r²SCAN gives Ta2Nb2Rh intermetallic [I4/mmm] an average QTAIM charge of Ta of 0.54 e, an average QTAIM charge of Nb of 0.13 e and an average QTAIM charge of Rh of -1.35 e.
r2SCAN shifted to the HSE06 gap predicts that TlH2PO4 [P-1] has a 589 nm refractive index for polarization 40° off the c-axis of 1.74, a n(589 nm) at 39° from the a axis of 1.74 and a refractive index at 589 nm for light polarized along b of 1.75.